First-principles data

r2SCAN with HSE06 band edges gives MoRh on amorphous HfO2 (remark: a learned potential made the glass; doubtful) a p-type barrier height of 3.675 eV.
r2SCAN+rVV10 with HSE06 band edges predicts that monolayer BiOCl contacted by Pd (111) (remark: this method failed a lab check: a barrier's change between two contacts, against spectra) has a p-type barrier height of 3.458 eV.
r2SCAN with HSE06 band edges gives a crystalline Ta3HfN4/amorphous HfO2 gate stack, interfacial oxygen 7 nm⁻² (remark: a learned potential made the glass; doubtful) a p-type barrier height of 3.178 eV.
r2SCAN with HSE06 band edges gives a Ru3Mg/amorphous Al2O3 gate stack (remark: a learned potential made the glass; doubtful) a p-type barrier height of 4.754 eV.
r2SCAN with HSE06 band edges gives crystalline HfSc on amorphous HfSiO4 with 7 O/nm² between them (remark: a learned potential made the glass; doubtful) a p-type barrier height of 5.039 eV.
r2SCAN with hybrid band edges predicts that amorphous P2Si2O9 in contact with 4H-SiC (remark: a learned potential made the glass) has a valence band offset (barrier for holes) of 1.919 eV.
r2SCAN with HSE06 band edges gives a largely disordered Ca3W/amorphous ZrO2 gate stack, interfacial oxygen 7 nm⁻² (remark: a learned potential made the glass; doubtful) a p-type barrier height of 4.373 eV.
r2SCAN with HSE06 band edges predicts that a crystalline Sc/amorphous ZrO2 gate stack (remark: a learned potential made the glass; doubtful) has a p-type barrier height of 4.339 eV.